Calculated properties

Formula, Symmetry, System, Functional, Remark, Result
TaNbCP, P-6m2, "(11-20) surface, 6.1 Å film", DFT-PBE, "doubtful: the cells may differ in a second way, such as a distortion that only some of them made, so their differences needn't come from the stated change", mean nearest-neighbour (NN) spacing 2.222 Å; shortest interatomic contact 2.038 Å
Fe2Ni, -, "(10-10) film, about 10 Å thick ({211} on the underlying cubic axes), with Mn for the outermost Fe", DFT-PBE, -, mean nearest-neighbour (NN) spacing 2.461 Å; height difference Δz between the highest and lowest atoms 9.393 Å; substituent–host nearest-neighbor distance in the film 2.494 Å
Pt2Si(10-10), P-62m, 16.9 Å film, DFT-r2SCAN, -, mean nearest-neighbour (NN) spacing 2.411 Å; z_max − z_min of the slab's atomic positions 15.15 Å; shortest interatomic contact 2.292 Å
ZrTiSi2, Pmn21, "(100) surface, 3.7 Å film", DFT-PBE, -, mean nearest-neighbour (NN) spacing 2.523 Å; z_max − z_min of the slab's atomic positions 2.107 Å; shortest interatomic contact 2.407 Å
SnSSe, C2/m, "sheet, 3 layers", PBE+D3(BJ), -, mean nearest-neighbour (NN) spacing 2.635 Å; height difference Δz between the highest and lowest atoms 15.22 Å; average interlayer spacing 5.975 Å
Cu2CdSn, P-6m2, "(11-20) surface, 8.4 Å film", DFT-PBE, -, mean nearest-neighbour (NN) spacing 2.585 Å; z_max − z_min of the slab's atomic positions 6.320 Å; shortest interatomic contact 2.487 Å
Mn2P2As3Cl3, P31m, "sheet, 2 layers", rev-vdW-DF2, -, mean nearest-neighbour (NN) spacing 2.409 Å; height difference Δz between the highest and lowest atoms 9.503 Å; average interlayer spacing 5.430 Å
In8Se4Te3S, -, sheet, DFT-PBE, -, mean nearest-neighbour (NN) spacing 2.696 Å; height difference Δz between the highest and lowest atoms 5.548 Å; a-axis lattice constant 8.315 Å; average nearest-neighbor distance around S (CN = 3) 2.567 Å; average nearest-neighbor distance around Te (CN = 3) 2.842 Å